Simulation summary

We ran r²SCAN-D4//ωB97X-D3(BJ) on the gas-phase dissociation iPrOH → OiPr + H (parent molecule: isopropanol) (remark: not checked against measurements) and found that its ΔE_diss(0 K) is 4.22 eV.
When the gas-phase dissociation NEt → C2H5 + N (parent molecule: ethylnitrene) is calculated with r²SCAN-D4//ωB97X-D3(BJ) (remark: not checked against measurements), the ΔE_diss(0 K) is 3.08 eV.
When the gas-phase dissociation SO2Br → SO2 + Br is calculated with PBE0-D3(BJ)//ωB97X-D3(BJ) (remark: not checked against measurements), the ΔE_diss(0 K) is 0.32 eV.
We ran PBE0-D3(BJ)//ωB97X-D3(BJ) on the gas-phase dissociation PCl2(NHtBu) → PCl2 + NHtBu (remark: not checked against measurements) and found that its ΔE_diss(0 K) is 3.18 eV.
We ran CCSD(T)//ωB97X-D3(BJ) on the unimolecular decomposition of CH₂(SiCl₃)₂(g) to SiCl₃CHSiCl₃(g) and H(g) (parent molecule: bis(trichlorosilyl)methane) (remark: not checked against measurements) and found that its ΔE_diss(0 K) is 4.27 eV.
When the gas-phase dissociation Ir(MeCp)(chd) → Ir(chd) + MeCp (chd: 1,3-cyclohexadiene) is calculated with r²SCAN-D4//ωB97X-D3(BJ) (remark: not checked against measurements), the ΔE_diss(0 K) is 5.18 eV.
When the unimolecular decomposition of ClNO₂(g) to NO₂(g) and Cl(g) is calculated with PBE0-D3(BJ)//ωB97X-D3(BJ) (remark: not checked against measurements), the ΔE_diss(0 K) is 1.50 eV.
When the unimolecular decomposition of IrOBr₂(g) to IrOBr(g) and Br(g) is calculated with PBE0-D3(BJ)//ωB97X-D3(BJ) (remark: not checked against measurements; includes a large, rough spin-orbit shift), the ΔE_diss(0 K) is 2.80 eV.
When the gas-phase dissociation SiF3(Me-amd) → SiF3 + Me-amd (Me-amd: N,N'-dimethylacetamidinato) is calculated with B2GP-PLYP-D3(BJ)//ωB97X-D3(BJ) (remark: not checked against measurements), the ΔE_diss(0 K) is 4.78 eV.
When the unimolecular decomposition of TeOF₄(g) to TeOF₃(g) and F(g) is calculated with CCSD(T)//ωB97X-D3(BJ) (remark: not checked against measurements), the ΔE_diss(0 K) is 3.49 eV.
When the gas-phase dissociation W(CO)5(NCMe) → W(CO)5 + MeCN (NCMe: acetonitrile) is calculated with r²SCAN-D4//ωB97X-D3(BJ) (remark: not checked against measurements), the ΔE_diss(0 K) is 1.58 eV.
When the unimolecular decomposition of CHF₂CF₂CH₂F(g) to CHF₂CF₂CH₂(g) and F(g) (parent molecule: 1,1,2,2,3-pentafluoropropane) is calculated with ωB97M-V//ωB97X-D3(BJ) (remark: not checked against measurements), the ΔE_diss(0 K) is 4.70 eV.
We ran B2GP-PLYP-D3(BJ)//ωB97X-D3(BJ) on the unimolecular decomposition of TiHF₂(g) to TiHF(g) and F(g) (remark: not checked against measurements) and found that its ΔE_diss(0 K) is 6.38 eV.
We ran PBE0-D3(BJ)//ωB97X-D3(BJ) on the reaction BeI(g) → Be(g) + I(g) (remark: not checked against measurements) and found that its ΔE_diss(0 K) is 2.59 eV.
When the unimolecular decomposition of SbClBr(g) to SbCl(g) and Br(g) is calculated with ωB97M-V//ωB97X-D3(BJ) (remark: not checked against measurements), the ΔE_diss(0 K) is 2.61 eV.
We ran ωB97M-V//ωB97X-D3(BJ) on the gas-phase dissociation BF(OH)2 → BF(OH) + OH (remark: not checked against measurements) and found that its ΔE_diss(0 K) is 6.38 eV.